free-standing Hf0.5Zr0.5O2 slab (parent phase: tetragonal P42/nmc, orientation: (101), cation layers: 5), indexed using lattice parameters 3.6, 3.6 and 5.2 Å, alternating planes of hafnium and zirconium, uptake of 1 HCl per 45 Å² cell on each face by one-shot HSE06 on r2SCAN+rVV10 orbitals and geometries (remark: not checked against measurements; sensitive to the arrangement of H; the k-mesh can miss a band edge) => ionization energy averaged over both surfaces 8.32 eV, mean electron affinity of the two faces 2.75 eV, calculated band gap (counting any surface states) 5.6 eV
a shorted capacitor of wurtzite Al0.67Sc0.33N (0001) between Al(111) electrodes, 8 cation planes thick, ordered alloy with zigzag chains of the rarer cation, fcc Al strained to fit the film, abrupt single-domain model, with 1 N removed and 1 O added for each outermost cation at its top interface, polarized away from the top interface by r2SCAN+rVV10 (remark: not checked against measurements) => electric field across the film thickness (negative when opposing the polarisation) 3.0 MV/cm
RhSi in P213, off-center substitutional N at the Rh site by r2SCAN (remark: a host atom left its site as it relaxed) => relaxation volume V_rel calculated with a supercell of 216 lattice sites 2.5 Å3, nearest defect atom–Si distance 1.76 Å, off-center displacement of the N defect atom 1.20 Å, Bader charge of the N defect atom -2.15 e
the reaction O3* → O2* + O* on Ir(111) precovered with 1.2 (MeCp) per nm², 1.61 nm² cell by optB88-vdW//rev-vdW-DF2 (remark: the same calculation in rev-vdW-DF2 missed its lab check on clean surfaces' barriers; an adsorbed state may be short-lived; it may split as it lands; no saddle, as the path falls straight to the products; the top lies below the separated reactants or products) => energy of the highest point on the proposed path relative to the adsorbed reactant -0.03 eV
fluorinated α-Al2O3(0001) with 10.2×10¹⁴ F/cm², reaction Al(PMe3)* + 3 F* → Al vacancy + AlF3(PMe3)(g) at a top Al atom (originally bonded to 3 F and 3 O), reconstructed surface, 1.37 nm² cell by RPBE//r2SCAN+rVV10 (remark: not checked against measurements; a state may be metastable; the starting site has a lower form; the surface has many rebuilt forms, and lower ones may exist) => desorption energy of the etching product 2.51 eV
gaseous CoOCl, name: chlorooxocobalt by PBE0-D3(BJ)//ωB97X-D3(BJ) (remark: not checked against measurements; the double hybrid and the other functionals disagree) => vertical ionization potential 11.14 eV
wurtzite AlN doped with 8.33% La on the cation sites, (0001) film with ε_xx = ε_yy = -1% in the film plane, one Al44La4N48 SQS supercell, all dipoles reversed together via the layered hexagonal structure by r2SCAN (remark: the same calculation in r2SCAN+rVV10 missed its lab check; real films switch at far lower fields) => homogeneous-switching coercive field from the path's steepest slope, forward 44.4 MV/cm, intrinsic coercive field from the maximum slope of the switching path, backward 42.9 MV/cm
gaseous SnClI⁺, doublet, cation of: chloroiodotin by ωB97X-D3(BJ) => distance between Sn and Cl 2.365 Å, distance between Sn and I 2.792 Å, angle subtended at Sn by Cl and I 70 degrees
amorphous In-Ga-Zn oxide (In:Ga:Zn = 1:1:2), O atom (bonded to 2 Ga and 2 Zn at 1.86 to 2.14 Å), defect-free, quenched sample 3 by LAK on r2SCAN geometries (remark: such values missed their lab check; a learned potential made the glass) => ¹⁷O C_Q 3.06 MHz
wet chemical oxidation of the Si-Si bond of SiF3-Si(SiH3)3 (Si cluster model) with aqueous H2O2, multistep oxidation in 1 M etchant with 3 extra explicit solvent waters by r2SCAN-D4/SMD//B3LYP-D4 (remark: this method missed its lab check) => activation free energy at 25 °C (largest rise from the reactants or any earlier minimum) 27.8 kJ/mol, log10 of the Eyring rate constant per bond (s⁻¹) at 25 °C and 1 M etchant 7.9
parallel bilayer of GaSe-type AlTe on InSe sliding from AbbA BccB to AbbA CaaC stacking, sites labeled bottom to top, uppercase for anions and lowercase for cations, strained to the same lattice parameter by r2SCAN+rVV10 (remark: not checked against measurements) => unit-cell parameter 4.042 Å, biaxial strain Δa/a_0 of the InSe sheet 0.93 %, biaxial strain of the GaSe-type AlTe layer -0.86 %, change in the electrostatic potential step (top vacuum minus bottom vacuum) 19.6 mV, magnitude of ΔP_2D/2 on switching (out-of-plane dipole per unit area) 0.087 pC/m, interlayer binding energy (in AbbA BccB stacking) 14.52 meV/Å²
NiCp2 adsorbed on hydroxylated anatase TiO2(001), with 4.7 terminal OH per nm², associative (non-dissociative) adsorption at 0.78 nm⁻² by rev-vdW-DF2//r2SCAN+rVV10 (remark: not checked against measurements; the gap nearly closes, so it's sensitive to the cell and method; the real surface's reconstruction is left out) => binding energy to the surface (negative if bound) -0.71 eV
gaseous BMe2(OAc), name: (acetato)dimethylborane by CCSD(T)//ωB97X-D3(BJ) (remark: not checked against measurements; the ion is at best metastable) => VDE of the anion 0.96 eV
gas-phase reaction Al(vinyl)3 → AlH(vinyl)2 + C2H2 by PBE0-D3(BJ) (remark: not checked against measurements) => reaction enthalpy at 298 K 201.1 kJ/mol, entropy of reaction, ΔS_rxn (T = 298 K, P = 1 bar) 143 J/(mol K)
low-density a-InGaZnO4 (ρ = 5.53 g/cm³), Zn atom (bonded to 5 O; 3.89 Å from the defect) at an O vacancy (charge 0; the missing O was bonded to 2 In, 1 Ga and 1 Zn; nearest metals Zn at 1.5 Å, Ga at 1.6 Å, In at 2.3 Å, In at 2.6 Å and Zn at 3.8 Å) by HSE06 on r2SCAN geometries (remark: such values missed their lab check; a learned potential made the glass) => QCC C_Q for Zn-67 -20.3 MHz
aqueous cleavage of the Si-O bond of Si(OH)3-OSiH3 (a cluster model of SiO2) by water (helped by NH4⁺), plus 3 explicit H2O, etchant conc. 1 M, proceeding associatively by LC-ωPBE-D3(BJ)/SMD//B3LYP-D4 (remark: this method missed its lab check) => ΔG of the reactant complex vs. separated reactants (25 °C) 21.7 kJ/mol, ΔG of the first intermediate (adduct) vs. separated reactants at 25 °C 84.4 kJ/mol, relative Gibbs energy of the adduct INT2 (25 °C, separated reactants as zero) 83.0 kJ/mol, product-complex free energy at 25 °C, referenced to the free reactants 38.3 kJ/mol
gas-phase formation of AlH(CH3)Cl and Al(CH3)3 from Al(CH3)2Cl and AlH(CH3)2 via ligand exchange by collision-limit rate theory on PBE0-D3(BJ)//ωB97X-D3(BJ) (remark: not checked against measurements; no saddle was found, and the real rate may be far lower; the pair may be trapped as a complex) => log10 of the upper-bound bimolecular rate constant in cm³/(molecule·s) at 100 °C (high-pressure limit) -10.5, log10 of the upper-bound bimolecular rate constant in cm³/(molecule·s) at 200 °C (high-pressure limit) -10.3, log10 of the upper-bound bimolecular rate constant in cm³/(molecule·s) at 300 °C (high-pressure limit) -10.2, log10 of the upper-bound bimolecular rate constant in cm³/(molecule·s) at 400 °C (high-pressure limit) -10.1
CH4 dissociation to CH3 + H on Rh(111) with 7.9 preadsorbed CH3 per nm², in-plane cell area 1.01 nm² by rev-vdW-DF2 (remark: the barrier may be too high, as the path starts above the reactants' lowest state; the layer rearranges into a higher form than its reference, and a lower one may exist; the search may have missed a lower arrangement of the layer) => d(C–H) at the transition state for the bond being cleaved 1.52 Å, ν_imag of the transition state (magnitude, slab frozen) 857 cm-1, Q_ads^TS (Bader, net) -0.04 e, zero-point energy correction to the forward activation energy -0.10 eV
three-pulse thermal ALD process for IrAl with IrH(PF3)4 first, Al(CH3)2Cl second and H2 third on Al- and Ir-co-terminated IrAl(110), doses: 10 Pa for 2 s then 100 Pa for 10 s then 100 Pa for 10 s, with 5 s purges by a mean-field microkinetic model on RPBE//rev-vdW-DF2 (worse than guessing on published processes) (remark: this model missed its lab check; growth from the precursor alone may be false; no growth of IrAl, with solid C favoured; that may be false, as this functional puts deposition too far uphill; not yet steady) => net Al deposition per ALD cycle at 200 °C 0.00 atoms/nm², net Ir deposition per ALD cycle at 200 °C 0.00 atoms/nm², net Al deposition per ALD cycle at 300 °C 0.0078 atoms/nm², net Ir deposition per ALD cycle at 300 °C 0.00 atoms/nm²
imidazole adsorbed on bare θ-TaN(0001), ending in Ta, coverage 1.12 per nm², intact by r2SCAN+rVV10 (remark: this method missed its lab check; the surface is metastable, as it has a lower form) => binding energy to the surface (negative if bound) -3.83 eV
isolated neutral H–B diatomic system, lowest-energy spin-unrestricted solution found by scalar-relativistic PBE0 (remark: unlike r2SCAN's) => number of excess majority-spin electrons at a distance of 0.2 Å 0.00
Si at the (10-13)[1-210] symmetric tilt grain boundary in hcp Ru, substituting for Ru, 2.25 solute atoms per nm² by r2SCAN + Landauer transport (remark: this method missed its lab check on pure metals' clean boundaries; may not be converged) => Δγ_GB (specific resistance change from the clean GB) 0.149 fΩ m², resistance-area product 0.467 fΩ m², 1 − T̄ (T̄ = mean electron transmission probability) 45.1 %, Landauer–Büttiker conductance per unit area 0.9649 ×10¹⁵ S/m²
diamond cubic Si in Fd-3m, B on Si's site next to interstitial Si, charge 0, spin 1/2, about Cs symmetry, nucleus: Si with 1 B at 1.98 Å and 3 Si at 2.36 to 2.53 Å, part of the defect, 1.98 Å from the atom with the most spin by DD-PBE0 on HSE06 geometries (remark: this charge is never the stable one; the isotropic part lacks core polarization) => Si-29 contact hyperfine constant -26.0 MHz, anisotropic ²⁹Si hyperfine constant b (A∥ = a + 2b) -10.2 MHz
otherwise clean Si(001)-(2×1) surface, reaction Cl* + H* → HCl(g) (recombinative desorption) at the two atoms of one dimer (Si-Cl and Ge-H), A = 2.36 nm² per surface cell by HSE06-D3(BJ)//r2SCAN+rVV10 (remark: not checked against measurements) => energy of reaction to the separated products 2.42 eV